crystal  space group  functional  magnetic moment per atom [Bohr magnetons per atom]
NaLaHf2O6  Fm-3m  r2SCAN+rVV10  0.00